DFT results

- gadolinium-doped HfO2, antipolar orthorhombic phase (Pbca), 6.25% of cation sites doped, 1.56% of oxygen sites vacant as compensation, lattice-matched to the polar phase's (111) plane under 0% biaxial strain, own minimum-energy orientation, cation disorder from a single Hf30Gd2O63 SQS: r2SCAN+rVV10 effective CN of Gd 6.9, mean bond length around Gd 2.315 angstrom, effective CN of Hf 6.7, mean bond length around Hf 2.128 angstrom, effective CN of O 3.4, mean bond length around O 2.134 angstrom